Simulation summary

1. H-terminated Si(100)-(2×1) with one H per dimer atom, reaction Si-H* + Zr(NEtMe)4 → Si-Zr(NEtMe)3* + HNEtMe (ligand exchange on a hydrogen-ended surface), 1.18 nm² cell: RPBE//r2SCAN+rVV10 (remark: not checked against measurements) adsorption energy E_ads of the reactant (negative = exothermic) 0.71 eV, energy of the separated products relative to the separated reactants 0.55 eV, reaction energy ΔE at the best site sampled, with reactants and products at infinite separation 0.53 eV, ΔE (separated reactants → adsorbed products, before desorption) 1.56 eV, energy change on desorption of the product molecule (adsorbed → gas) -1.01 eV
2. α-GaN, arsenic on the nitrogen site adjacent to beryllium on the gallium site, charge 0, spin 1/2, about Cs symmetry, nucleus: Ga with 4 N at 1.97 to 1.98 Å, 3.14 Å from the atom with the most spin: HSE06 (remark: the isotropic part lacks core polarization) isotropic hf interaction constant a of ⁶⁹Ga -14.7 MHz, axial hyperfine coupling constant b of ⁶⁹Ga (with A∥ = a + 2b) 0.92 MHz
3. monoclinic WO3 (space group P2_1/c), scandium on the tungsten site: r²SCAN (remark: this charge state isn't settled) Bader charge on Sc for defect charge state q = +2 2.12 e, Bader charge on Sc for defect charge state q = +1 2.13 e, Bader charge on Sc for defect charge state q = 0 2.14 e, Bader charge on Sc for defect charge state q = -3 2.16 e
4. wurtzite AlN (space group P63mc), Re on Al's site, net spin 1 μB at charge +3 and 2 μB at charge +2: DD-r2SCAN (remark: such values missed their lab check) emission FWHM at 0 K for electron capture in charge state +3 0.58 eV